First-principles data

InGa3Se3S (P3m1) (+2% biaxial strain in the (0001) plane) was studied in PBE+D3(BJ), where its hole mass (harmonic mean over directions) equals 0.167 m_e, its energy relative to the unstrained cell equals 6.029 meV/atom and its mean in-plane stress, positive in tension equals 1.879 GPa. Within DFT-PBE, a nanosheet of molybdenum ditelluride (MoTe2) (+1% biaxial strain in its plane) is found to have a hole mass (harmonic mean over directions) of 0.634 m_e, an energy relative to the unstrained cell of 2.129 meV/atom and a mean in-plane stress, positive in tension of 0.976 N/m. Ge4SSe3 (Pm) (-0.8% biaxial strain in the (001) plane) was studied in rev-vdW-DF2 (remark: doubtful), where its hole mass (harmonic mean over directions) equals 0.437 m_e. InGa3Al2N6 (Cm) (+2% uniaxial strain along [010], other dimensions held) was studied in DFT-PBE, where its hole mass (harmonic mean over directions) equals 0.462 m_e, its energy relative to the unstrained cell equals 4.456 meV/atom and its uniaxial stress, positive in tension equals 5.856 GPa. MgZn4O5 (C2/m) (-1.5% biaxial strain in the (001) plane, other dimensions held) was studied in DFT-PBEsol (remark: doubtful), where its hole mass (harmonic mean over directions) equals 0.857 m_e. Within DFT-PBEsol, InGa3P4 (Cm) is found to have a hole mass (harmonic mean over directions) of 0.192 m_e. Within GLLB-SC, spinel lithium zinc niobate (+1.6% uniaxial strain along [001]) is found to have a hole mass (harmonic mean over directions) of 2.541 m_e. orthorhombic CsAgCl2 was studied in DFT-PBEsol, where its hole mass (harmonic mean over directions) equals 1.270 m_e. Within rSCAN, PbSiN2 (R3m) is found to have a hole mass (harmonic mean over directions) of 0.550 m_e. LuScF6 (P-3m1) was studied in DFT-PBE (remark: doubtful), where its hole mass (harmonic mean over directions) equals 3.008 m_e. TiSiC2 (R3m) (-1.6% uniaxial strain along [0001]) was studied in DFT-PBEsol, where its hole mass (harmonic mean over directions) equals 1.338 m_e, its energy relative to the unstrained cell equals 3.046 meV/atom and its uniaxial stress, positive in tension equals -5.219 GPa. Within DFT-PBEsol, CdMnTe2 (Cm) (+1.5% uniaxial strain along [100]) (remark: doubtful) is found to have a hole mass (harmonic mean over directions) of 0.352 m_e. A sheet of Cu2WS2Se2 was studied in PW91, where its hole mass (harmonic mean over directions) equals 0.517 m_e. Within vdW-DF, In5AlP6 (P-4m2) (remark: doubtful: the result may owe much to the strain of another method's geometry) is found to have a hole mass (harmonic mean over directions) of 0.198 m_e. Within RPBE, NaLiNb2O6 (R3) (+1.6% biaxial strain in the (11-20) plane) (remark: doubtful) is found to have a hole mass (harmonic mean over directions) of 2.728 m_e. Mg3SnGe2Si2N8 (P1) was studied in mBJ, where its hole mass (harmonic mean over directions) equals 2.105 m_e.